Calculations on clean amorphous InGaZnO₄ with adsorbed W(CO)₆ (molecularly adsorbed at 0.86 per nm²) with ωB97M-V//r2SCAN+rVV10 (remark: not checked against measurements; one small patch, and a learned potential made the glass; a bond of the surface opens) yield an electronic adsorption energy ΔE_ads, exothermic negative of -1.43 eV.